orthorhombic Li₂SrNb₂O₇ (lithium strontium niobium oxide) (space group #63), neutral hydrogen interstitial, 24-atom host supercell by PBE (remark: doubtful) => M_tot per cell 0.250 Bohr magnetons, maximum spin magnetic moment on a single atom 0.036 Bohr magnetons
calcite-type CMnO₃, manganese-site nickel, substitution level 1/8 by PBE => M_tot per cell 2.999 Bohr magnetons, maximum spin magnetic moment on a single atom 4.499 Bohr magnetons
orthorhombic intermetallic IrCo₂Ni₃Al₆ (space group #69), nickel-site rhodium (8-fold site), substitution level 1/6 by PBE (remark: doubtful) => M_tot per cell 0.090 Bohr magnetons, maximum spin magnetic moment on a single atom 0.093 Bohr magnetons
chalcostibite CuS₂Sb, copper-site manganese, substitution level 1/8 by r2SCAN (remark: doubtful: the moment doesn't fit the electron count, so bands are partly filled on this k-mesh) => M_tot per cell 5.103 Bohr magnetons, maximum spin magnetic moment on a single atom 4.121 Bohr magnetons
trigonal Ge₃Si₈Sn (space group #156), neutral germanium vacancy (site 2 of 3), 36-atom host supercell by PBEsol (remark: doubtful) => M_tot per cell 0.191 Bohr magnetons, maximum spin magnetic moment on a single atom 0.015 Bohr magnetons
trigonal Li₂HfF₆ (lithium hafnium fluoride) (space group #162), neutral hafnium-on-lithium antisite defect, 27-atom host supercell by MS2 => M_tot per cell 1 Bohr magnetons, maximum spin magnetic moment on a single atom 0.343 Bohr magnetons
Li2SrHfGe2 (space group P-62m), neutral Sr vacancy, 36-atom cell by r2SCAN (remark: doubtful: the moment doesn't fit the electron count, so bands are partly filled on this k-mesh) => M_tot per cell 1.06 Bohr magnetons, maximum spin magnetic moment on a single atom 0.261 Bohr magnetons
orthorhombic AlAs₂GaIn₂P₂ (space group #42), aluminum-site iron, substitution level 1/4 by r2SCAN => M_tot per cell 5 Bohr magnetons, maximum spin magnetic moment on a single atom 3.502 Bohr magnetons
orthorhombic I₂N₂TiZr (space group #25), iodine-site selenium (3-fold site), substitution level 1/8 by rVV10 (remark: doubtful) => M_tot per cell 0.036 Bohr magnetons, maximum spin magnetic moment on a single atom 0.013 Bohr magnetons
cubic Li₃SbTe₄ (space group #215), tellurium-site arsenic, substitution level 1/16 by PBEsol => M_tot per cell 1 Bohr magnetons, maximum spin magnetic moment on a single atom 0.240 Bohr magnetons
HfZrO4 (space group P-421m), neutral Zr vacancy, 24-atom cell by r2SCAN => M_tot per cell 2 Bohr magnetons, maximum spin magnetic moment on a single atom 0.630 Bohr magnetons
hexagonal Na₆MnTe₄ (sodium manganese telluride) (space group #186), tellurium-site antimony (7-fold site), 12.5% Sb substitution by TPSS => M_tot per cell 9 Bohr magnetons, maximum spin magnetic moment on a single atom 4.164 Bohr magnetons
triclinic Hf₃ZrO₈ (hafnium zirconium oxide) (space group #1), oxygen-site nitrogen (site 8 of 8), substitution level 1/16 by PBE => M_tot per cell 1 Bohr magnetons, maximum spin magnetic moment on a single atom 0.592 Bohr magnetons
tetragonal Hf₂ZrTiO₈ (hafnium zirconium titanium oxide) (space group #115), oxygen-site phosphorus (next to 2 Hf and 1 Ti), substitution level 1/16 by PBE+U (remark: doubtful: the moment doesn't fit the electron count, so bands are partly filled on this k-mesh) => M_tot per cell 0.873 Bohr magnetons, maximum spin magnetic moment on a single atom 0.267 Bohr magnetons
rhombohedral PbCdI₄ (lead cadmium iodide) (space group #166), neutral cadmium vacancy, 24-atom host supercell by PBE+D3(BJ) (remark: doubtful: the moment doesn't fit the electron count, so bands are partly filled on this k-mesh) => M_tot per cell 1.852 Bohr magnetons, maximum spin magnetic moment on a single atom 0.175 Bohr magnetons
rhombohedral Li₂MgMn₃O₈ (lithium magnesium manganese oxide) (space group #166), neutral manganese-on-lithium antisite defect, 28-atom host supercell by r²SCAN+rVV10 => M_tot per cell 24 Bohr magnetons, maximum spin magnetic moment on a single atom 3.793 Bohr magnetons